Simulation summary

DFT (r2SCAN) predicts that interstitial H near the interface of amorphous Al2O3 on amorphous Si3N4 (4.0 Å into the amorphous Si3N4 from interface 2, bonded to 1 N at charge +1, bonded to 1 N at charge -1, Fermi level at the VBM of amorphous Si3N4, against H2 molecules) (remark: one site in one model; not checked against measurements) has an E_f (q = +1) of -2.42 eV.

DFT (r2SCAN) predicts that a Ga atom (bonded to 4 O; 3.60 Å from the defect) at an O vacancy holding one H (charge -1; as H on metal; the missing O was bonded to 2 Ga and 1 Zn; nearest metals Ga at 1.6 Å, Zn at 1.7 Å, Ga at 1.9 Å, Ga at 2.9 Å and Zn at 3.4 Å) in amorphous mixed oxide of indium, gallium and zinc in the atomic proportions 1:3:2 (remark: not checked against measurements; a learned potential made the glass; it may ionize in a larger cell; metals trap two of the electrons, and in HSE06 such forms are almost never as stable as charge +1; without the cell's charged background, about 0.2 eV higher per unit of positive charge; with the core hole its sign may differ) has a Ga 1s binding energy shift in the initial-state approximation, relative to the Ga mean in the pristine film of -0.02 eV and a Ga 1s BE shift (initial state only, same atom, defective minus pristine) of -0.15 eV.

r²SCAN molecular dynamics predicts that the recoil ejection of F from the surface of rearranged form of amorphous SiO2 with free OH, then modified (added HF: 0.7 per nm²) (kick along the outward normal to the F atom, which has 1 F-Si bond to the surface and is outermost, 1.45 nm² cell at 0 K, one trajectory after a recoil of 8.694 eV) (remark: a learned potential made the glass) has a highest force resisting the escape of F from the surface of 4.81 eV/Å, an upward shift of the fluorine atom where the force is largest of 0.53 angstrom, an ejection angle from the surface normal as the F clears the surface of 17 °, a lateral KE of the ejected F as it comes clear of 0.13 eV, a kinetic energy in the slab upon escape of the fluorine atom of 0.41 eV and a maximum slab-atom displacement d_max as the F clears the surface of 0.49 angstrom.

B3LYP-D4/C-PCM gives the first transition state in the aqueous cleavage of the Si-O bond of Si(OH)3-OSi(CH3)3 (a cluster model of a silylated oxide or low-k film) by H3PO4 (3 further explicit waters, etchant at 1 mol/L, associative path; at this point: Si-O forms) a length of the Si–O bond to the leaving group of 1.621 angstrom, a magnitude of the imaginary frequency ν‡ of 122 cm^-1, a Si-O distance (forming bond) of 2.210 angstrom and a ∠(incoming group···central atom–leaving group) of 85 °.

r²SCAN+rVV10 predicts that B1-phase GaN with Zn occupying 12.5% and W occupying 4.17% of cation sites (σ = 0, single SQS configuration, Ga₄₀Zn₆W₂N₄₈) has an average effective coordination number of N of 5.8 and a mean bond length around N of 2.107 angstrom.

rev-vdW-DF2 predicts that CH₃CH₂I on PF₃-precovered Ir(111) (2.9 PF₃/nm²) (in-plane cell area 1.03 nm²) has a closest I(ads)–Ir(surf) contact of 2.66 angstrom, a carbon–hydrogen bond length in the adsorbate of 1.10 angstrom, a d(C–C) in the adsorbate of 1.51 angstrom and a carbon–iodine bond length in the adsorbate of 2.21 angstrom.

HSE06 on r²SCAN geometries predicts that an O atom (bonded to 3 Ga; 3.73 Å from the defect) at interstitial H (charge -1; as a hydroxyl; nearest metals Zn at 2.3 Å, Ga at 2.3 Å, Ga at 2.4 Å, Ga at 2.7 Å and Ga at 3.0 Å) in non-crystalline Ga-Zn oxide of metal composition Ga:Zn = 5:1 (remark: such values missed their lab check; a learned potential made the glass; metals trap two of the electrons; includes a lasting rearrangement of the glass) has a ¹⁷O quadrupole coupling constant (C_Q) of 5.51 MHz.

DFT (r2SCAN) predicts that Mo₂C (molybdenum carbide) (Pbcn, #60) (ζ-Fe₂N type, a < c < b, shear system (010)[100] with the other five stress components relaxed) (remark: past the first instability in r2SCAN) has a shortest Mo–C bond length at peak stress among bonds present in the unstrained crystal of 2 angstrom and a largest separation of initially neighbouring molybdenum and carbon atoms at the highest stress reached of 2.36 angstrom.

PBEsol ΔSCF on r²SCAN+rVV10 geometries predicts that a surface Ta atom (bonded to 5 N and H, and to C of the adsorbate; 0.6 Å below the adsorbate-free surface's top heavy atom) beside intact adsorbed GaEt3 on distorted cubic TaN(100) without adsorbates (coverage = 0.65/nm2) (remark: its lab check passed, but had no case like this; the thin slab distorts; the surface is metastable, as it has a lower form; the slab is probably too thin, so it may be 0.4 eV off) has a Ta 4f7/2 CLS relative to the substrate component of -0.12 eV.

optB88-vdW//rev-vdW-DF2 predicts that HCOO adsorbed on Mo(110) precovered with 5.3 I per nm² (1.12 nm² cell) (remark: the same calculation in rev-vdW-DF2 missed its lab check on clean surfaces) has a formation energy (gas-phase references: H₂O, CH₄, H₂) of 0.48 eV and a weakening of adsorption relative to the clean surface (positive if weaker) of 0.74 eV.

DFT-PBEsol gives the band of the Hf-O stretch of O bonded to Hf and two W (mixed with the W-O stretch of O bonded to Hf and two W; one mode per cell) at the reacting site after the step HfCl4 → HfCl3* + Cl* on W(110) bearing 0.5 ML O at threefold hollow sites in a (2×1) arrangement (in-plane cell area of 1.1 nm²) (remark: such values missed their lab check in r2SCAN+rVV10; the product may have lower forms) a harmonic vibrational wavenumber ν̃ of 643 cm^-1.

HSE06 + transition-state theory with a kT/h prefactor gives a Si dangling bond (three C back-bonds) near the nitrided SiO₂/4H-SiC(0001) and (000-1) interfaces (0.7 Å into the 4H-SiC from interface 1, the Si face, (0001), of 4H-SiC against nitrided SiO2, total charge 0, reaction: Si• + NH3 → Si-NH2 + H) (remark: one path at one site in one model; the bonds that change differ from those named; not checked against measurements) a log10 of the ZPE-corrected reverse rate constant in s⁻¹ at 125 °C of 8.9 and a log10 of the ZPE-corrected reverse rate constant in s⁻¹ at 400 °C of 10.8.